Computed values

According to AK13, the As_Se defect (site 3 of 3) in Mg₂CdSe₃ (Cc, #9) (16.7% As doping) (remark: doubtful) has a total spin moment per cell of 1 Bohr magnetons and a max. atomic spin moment ms of 0.338 Bohr magnetons. According to PBEsol+DMFT, the (100) surface of Fe4Pt2Pd2Ni (C2/m) (10.7 Å film) has a largest persistent d-electron local moment in the paramagnet of 2.913 Bohr magnetons and a largest instantaneous d-shell moment m_inst of 3.025 Bohr magnetons. According to PBEsol+D3(BJ), Br substituting for Te (next to 3 Cd and 1 Mg) in Mg3Cd3S4Te2 (P3m1) (1 in 8) (remark: doubtful: it includes the strain energy of another functional's geometry) has a substitutional energy of -0.60 eV. According to HSE06, Hg substituting for Ga in orthorhombic LaGaO3 (Pnma) (1 in 8) has a substitutional energy of 7.00 eV. At the r2SCAN level, Ru substituting for Fe in YFe2Ge2 (I4/mmm) (1 in 10) shows a density of electronic states g(E) within roughly 0.4 eV on either side of the Fermi level of 0.682 states/eV per atom, an electron spin polarization in an energy window around EF of -32.10 %, a total spin moment per cell of 19.79 Bohr magnetons and a max. atomic spin moment ms of 2.367 Bohr magnetons. According to rVV10, the Hᵢ[0] defect in CuZrBr₆ (C2, #5) (32-site supercell) has a total spin moment per cell of 3 Bohr magnetons and a max. atomic spin moment ms of 0.395 Bohr magnetons. At the r2SCAN level, BaAg₃In(100) (I4mm, #107) (film thickness 7.5 Å) shows a surface formation energy of 0.68 J/m^2. At the HSE06 level, VCo₂Si₃ (R3m, #160) shows a density of electronic states g(E) within roughly 0.4 eV on either side of the Fermi level of 0.300 states/eV per atom. At the r2SCAN+rVV10 level, the (100) surface of LaPd2GaGe (P4/nmm) (4.3 Å film) shows a work function φ of 3.85 eV. According to r2SCAN, the In_Al defect (13-fold site) in Ti₆Pt₇Al₁₆ (Fm3̄m, #225) (1 out of 16) has a density of electronic states g(E) within roughly 0.4 eV on either side of the Fermi level of 0.297 states/eV per atom. At the r2SCAN-L level, TaW4Mo (P21/m) shows a density of electronic states g(E) within roughly 0.4 eV on either side of the Fermi level of 0.410 states/eV per atom. According to HSE06, the (11-20) surface of Cs2PdTeO6 (P-3m1) (6.4 Å film) has a theoretical minimum direct band gap of 4.012 eV.